Simulation summary

Crystal	Symmetry	Functional	Remark	YbHO2–LaHO2 mixing energy (P21/m endmembers as reference) [meV per atom]
YbLaH2O4	#6	DFT (r2SCAN)	doubtful: the cell and its end members may not have kept one structure	31.17